Computed values

* Sr₅AgGa₂ intermetallic [I4/mcm]: r²SCAN elastic stiffness C11 31.7 GPa, elastic stiffness C12 23.8 GPa, elastic stiffness C13 17.2 GPa, elastic stiffness C33 37.3 GPa, elastic stiffness C44 11.6 GPa, elastic stiffness C66 20.2 GPa
* La₄Bi₄O₃S₈F [I-42m]: r2SCAN+rVV10 electric field gradient (EFG) V_zz at lanthanum nuclei 11.1 ×10²¹ V/m², EFG asymmetry parameter η at the La site 0.49, magnitude of the La quadrupole coupling constant 55.2 MHz, position of the highest-frequency peak in the lanthanum NQR spectrum 11.5 MHz, electric field gradient (EFG) V_zz at bismuth nuclei -20.2 ×10²¹ V/m², EFG asymmetry parameter η at the Bi site 0.00
* La3Au4Ge4 [Immm]: r²SCAN electron occupation of the 5d subshell per lanthanum atom 2.1, barycentre of the filled part of the La 5d band referenced to the Fermi energy -2.46 eV, electron occupation of the 4f subshell per lanthanum atom 0.2, barycentre of the filled part of the La 4f band referenced to the Fermi energy -1.94 eV, electron occupation of the 5d subshell per gold atom 9.5, barycentre of the filled part of the Au 5d band referenced to the Fermi energy -5.12 eV
* BaMnSn2Br8 [P-1]: r2SCAN+U+rVV10 cell volume per atom 31.2 A^3/atom
* cerium rhodium germanide CeRh₂Ge₂ [I4/mmm]: r²SCAN mean atoms-in-molecules (AIM) charge on Ce 1.56 e, mean atoms-in-molecules (AIM) charge on Rh -0.64 e, mean atoms-in-molecules (AIM) charge on Ge -0.14 e
* SrSb2O6 [P63/mcm]: r²SCAN mean atoms-in-molecules (AIM) charge on Sr 1.72 e, mean atoms-in-molecules (AIM) charge on Sb 3.05 e, mean atoms-in-molecules (AIM) charge on O -1.30 e
* K₃Cr(O₂)₄ (potassium peroxychromate) [I-42m]: r²SCAN pressure coefficient of the band gap dE_g/dP 4.5 meV/GPa, calculated V(dE_g/dV) -0.18 eV, calculated derivative of the smallest direct gap with respect to ln V -0.94 eV, d ln M/d ln V 0.28, inverse volume compressibility 39.4 GPa
* strontium cerium zirconium phosphide Sr₃Ce₂ZrP₆ [C2/m]: r2SCAN+rVV10 conduction-band effective mass at 18° from the normal to the (001) plane 0.98 mₑ, b-axis electron effective mass 1.3 mₑ, m_e* at 18° from a 1.5 mₑ